First-principles data

Compound & Space group & Functional & Volume [Å³ per atom] \\
\hline
PdPtCuAl & Fmmm & optB88-vdW & 14.0 \\